{"compound": "CuAu-ordered AlGaAs2", "space_group": "P-4m2", "method": "GFN1-xTB (tight binding)", "mixing enthalpy with respect to F-43m AlAs and F-43m GaAs [meV atom⁻¹]": -30.20}